Within r2SCAN+SOC, hexagonal CaPt6B2 [No. 191] (at 3 GPa) is found to have a volume per atom of 16 Å³/atom.